When the (100) facet of C15 ScIr₂ (space group Fd3̄m) (outermost layer a half-occupied layer of Ir, subsurface Sc) is calculated with r²SCAN, the isotropic part of the surface stress tensor (positive for tension) is 2.3 N/m.

We ran r²SCAN on the (110) facet of tantalum disilicide (space group I4/mmm) (outermost layer TaSi₂, subsurface TaSi₂) and found that its isotropic part of the surface stress tensor (positive for tension) is 2.9 N/m.

We ran r²SCAN on the (101̄0) facet of YScZn₂Sn₂ (space group P6₃/mmc) (outermost layer ZnSn, subsurface YSc) and found that its isotropic part of the surface stress tensor (positive for tension) is 1.8 N/m.

We ran r2SCAN+rVV10 on the (110) facet of Ba₄InP₄ (space group P4₂/nmc) (outermost layer 2 Ba, subsurface 2 P) and found that its isotropic part of the surface stress tensor (positive for tension) is 0.8 N/m.